rev-vdW-DF2 on r2SCAN+rVV10 geometries predicts that one He atom in amorphous CaMgSi2O6 (remark: not checked against measurements; a learned potential made the glass) has a solution energy at the lowest site (from the free gas, negative if bound, median over 5 cells) of 0.07 eV.
r2SCAN on r2SCAN+rVV10 geometries predicts that one CO2 molecule in non-crystalline GeSe2 (remark: not checked against measurements; a learned potential made the glass; in some cells counted from a lower form of the glass) has a solution energy at the lowest site (from the free gas, negative if bound, median over 5 cells) of -0.13 eV.